First-principles data

CsRbH2S2 (Pm)
functional: WC
calculated band gap: 3.0 eV

MgScHf2N (P4/mmm)
functional: r²SCAN+SOC
energy of formation: -0.8 eV per atom